Computed values

Calculations on a neutral Nb vacancy (next to 6 C) in Nb5C2N3 (P-6m2) (40-atom cell, from the pure elements) with PET-MAD-S 1.6 (machine-learned potential) yield a defect formation energy of 5.41 eV.
With PBEsol, we obtain for $\mathrm{V_{P}}$[0] (next to 6 Y) in cubic Y$_3$InP$_4$ (Pm$\bar{3}$m) (32-atom supercell, referenced to the pure elements) a defect formation energy of 3.08 eV.
Calculations on $\mathrm{In_{Ga}}$[0] (next to 1 In and 3 S) in trigonal InGa$_3$Se$_2$S$_2$ (P3m1) (32-atom supercell, referenced to the pure elements) with PBE+D3(BJ) yield a defect formation energy of 0.15 eV.
With LDA, we obtain for $\mathrm{Ti_{In}}$[0] in cubic Ti$_3$InN$_4$ (Pm$\bar{3}$m) (32-atom supercell, referenced to the pure elements) (remark: doubtful: it includes the strain energy of another functional's geometry) a defect formation energy of -6.68 eV.
Calculations on $\mathrm{V_{La}}$[0] in hexagonal La$_2$O$_3$ (supercell size: 30 atoms, chemical potential limit: La-rich) with PBEsol yield a defect formation energy of 12.65 eV.
With SCAN, we obtain for $\mathrm{V_{P}}$[0] (next to 6 Os and 3 Ti) in trigonal TiOsP (P31m) (27-atom supercell, referenced to the pure elements) (remark: doubtful: it includes the strain energy of another functional's geometry) a defect formation energy of 1.47 eV.
Calculations on $\mathrm{V_{Al}}$[0] (site 1 of 3) in rhombohedral LuAl$_3$O$_6$ (R3) (40-atom supercell, referenced to the pure elements) with r2SCAN yield a defect formation energy of 11.60 eV.
Calculations on a neutral Si vacancy (site 3 of 10) in GeCSi10 (P1) (36-atom cell, from the pure elements) with LDA (remark: doubtful: it includes the strain energy of another functional's geometry) yield a defect formation energy of 3.06 eV.
Calculations on $\mathrm{V_{Mo}}$[0] (next to 8 Mo) in triclinic TiMo$_6$ (P$\bar{1}$) (supercell size: 28 atoms, chemical potential limit: Ti-rich) with PET-OMAD-S (machine-learned potential) yield a defect formation energy of 3.10 eV.
Calculations on $\mathrm{V_{As}}$[0] in rhombohedral BeGePAs (R3m) (28-atom supercell, referenced to the pure elements) with LDA (remark: doubtful: it includes the strain energy of another functional's geometry) yield a defect formation energy of 2.15 eV.
Calculations on $\mathrm{V_{Cd}}$[0] (site 3 of 3) in rhombohedral Cd$_3$Hg$_2$S$_5$ (R3m) (30-atom supercell, referenced to the pure elements) with r2SCAN yield a defect formation energy of 4.22 eV.
With SevenNet-l3i5 (machine-learned potential), we obtain for $\mathrm{V_{Se}}$[0] (site 2 of 4) in monoclinic TaMoSe$_4$ (Cm) (36-atom supercell, referenced to the pure elements) (remark: doubtful: it includes the strain energy of another functional's geometry) a defect formation energy of 2.25 eV.